Computed values

Task: estimate the r2SCAN+D4 result for TiNbTe4 (space group Cmcm).
Answer: density 6.52 g/cm³, energy above competing phases 38 meV/atom and states at Fermi level 0.40 per eV per atom

Q: What does G0W0 with spin-orbit coupling give for GeSe2O8 (space group P-3)?
A: The computed band gap is 5.21 eV.